Formula & Symmetry & Case & Method & Remark & Result \\
\hline
Cu & Fm-3m & cleavage on the (311) plane, cut between atomic planes 1.08 Å apart & PBEsol on rescaled r2SCAN geometries & not checked against measurements & Griffith work of fracture after relaxation in a 1×1 in-plane cell (both fracture surfaces together) 3.87 J/m²; unrelaxed cleavage energy (total for both faces) 3.98 J/m²; rigid-block cohesive strength estimated at the separation of maximum traction in r2SCAN 24.4 GPa \\
non-crystalline In–Ga–Zn oxide with [In]:[Ga]:[Zn] = 5:1:3 & - & Zn atom (bonded to 4 O; 2.37 Å from the defect) at interstitial H (charge +1; as a hydroxyl; nearest metals Zn at 2.4 Å, In at 2.5 Å, In at 2.8 Å, In at 3.0 Å and In at 3.1 Å) & r²SCAN & not checked against measurements; a learned potential made the glass; without the cell's charged background, about 0.2 eV higher per unit of positive charge; with the core hole its sign may differ & initial-state ΔBE(Zn 1s) vs. the Zn mean in the defect-free film -0.27 eV; initial-state contribution to the Zn 1s binding energy shift, referenced to the same atom with no defect present 0.13 eV \\
tetragonal W$_2$N & I4$_1$/amd & - & r²SCAN & not checked against measurements; the phonons aren't converged; the lattice has imaginary phonons at 295 K in one or more functionals & product of bulk resistivity and electron mean free path for current along a, with constant mean free path 8.13 ×10⁻¹⁶ Ω m²; ρλ along the c axis at constant λ 10.5 ×10⁻¹⁶ Ω m²; direction-averaged ρ₀λ product (constant mean free path approximation) 8.79 ×10⁻¹⁶ Ω m² \\
Ce-doped polar orthorhombic ZrO$_2$ (Pca2₁) with Ce on 3.12% of cation sites & - & stress-free, one quasi-random Zr31CeO64 cell & r2SCAN+rVV10 & - & mean Born dynamical charge of Ce 5.54 e; mean Born dynamical charge of Zr 5.39 e; mean Born dynamical charge of O -2.70 e \\